Computed values

Q: What does HSE06 give for Ga on Sn's site next to a vacancy of O in rutile SnO2 (P42/mnm) (charge +2, spin 1/2, about Cs symmetry, nucleus: Sn with 6 O at 2.04 to 2.10 Å, 4.85 Å from the atom with the most spin, mean of 2 alike) (remark: the isotropic part lacks core polarization)?
A: The isotropic ¹¹⁹Sn hyperfine coupling constant A_iso is 12.2 MHz and the anisotropic ¹¹⁹Sn hyperfine coupling constant b (A∥ = a + 2b) is -0.67 MHz.

Task: estimate the PBEsol on HSE06 geometries result for a nearest-neighbor Be_Ga–Sn_Ga pair in β-Ga2O3 (charge +1, spin 1/2, on the Ga site with 4 O at a mean 1.84 Å and the Ga site with 6 O at a mean 2.00 Å, about Cs symmetry, nucleus: Sn with 6 O at 2.02 to 2.09 Å, part of the defect, 3.58 Å from the atom with the most spin) (remark: the isotropic part lacks core polarization).
Answer: isotropic ¹¹⁹Sn hyperfine coupling constant A_iso 4.35 MHz and anisotropic ¹¹⁹Sn hyperfine coupling constant b (A∥ = a + 2b) -0.58 MHz

Task: estimate the HSE06 result for a nearest-neighbor Sn_Hf–W_Hf pair in m-HfO2 (charge -2, spin 1, about C1 symmetry, nucleus: Sn with 4 O at 2.16 to 2.47 Å, part of the defect, 3.25 Å from the atom with the most spin) (remark: the isotropic part lacks core polarization).
Answer: isotropic ¹¹⁹Sn hyperfine coupling constant A_iso 16.8 MHz and anisotropic ¹¹⁹Sn hyperfine coupling constant b (A∥ = a + 2b) -3.98 MHz

Q: What does r2SCAN on HSE06 geometries give for Se on Si's site next to Sn on Si's site in diamond cubic Si (Fd-3m) (charge +1, spin 1/2, about C3v symmetry, nucleus: Sn with 3 Si at 2.52 Å and 1 Se at 2.71 Å, part of the defect, 4.15 Å from the atom with the most spin) (remark: probably depends on the cell's size; the isotropic part lacks core polarization)?
A: The isotropic ¹¹⁹Sn hyperfine coupling constant A_iso is 49.6 MHz and the anisotropic ¹¹⁹Sn hyperfine coupling constant b (A∥ = a + 2b) is -45.8 MHz.